Simulation summary

* zinc-blende GeSi, Cu_{i}, ordered approximant, net defect charge +1 e: DFT (PBEsol) (remark: its small supercell probably lowers the symmetry) distance from Cu to Si (the 4 nearest Si) 2.46 Å, stretching force constant between Cu and Si (the 4 nearest Si) 2.4 eV/Å², distance from Cu to Ge (the 5 nearest Ge) 2.80 Å, stretching force constant between Cu and Ge (the 5 nearest Ge) 0.8 eV/Å², distance from Cu to Ge (the 6th nearest Ge) 2.81 Å, stretching force constant between Cu and Ge (the 6th nearest Ge) 0.8 eV/Å²